Simulation summary

[r²SCAN on r²SCAN+rVV10 geometries] Ru(0001), with a quarter layer of O in hcp hollows (2×2), surface Ru atom (bonded to 9 Ru, and to Cl of the adsorbate; 1.2 Å below the adsorbate-free surface's top heavy atom; one of 3 alike) beside reacted SiMeCl3 (split into CH3ClSi (on O and Ru) and 2 × Cl (on Ru)), coverage 0.99 per nm² (remark: other products may be lower): initial-state Bader charge of Ru (no core hole) = 0.12 e, QTAIM charge of Ru in the presence of the core hole, including the hole's charge = -0.18 e, peak-to-peak variation of the initial-state ruthenium 3d5/2 shift among like atoms = 0.16 eV